Crystal  System  Functional  Remark  Change in the ferromagnetic slab's spin moment on coating [μB per molecule]
bare (111)-oriented nickel surface  ordered monolayer of the phosphonic acid C12H27O3P (R-PO(OH)2 → RPO3H* + ½ H2, R = dodecyl), grafting density 3.85 molecules/nm², 1 per simulation cell  r2SCAN+rVV10 on rev-vdW-DF2 geometries  not checked against measurements; uncertain by about 0.2 μB  0.2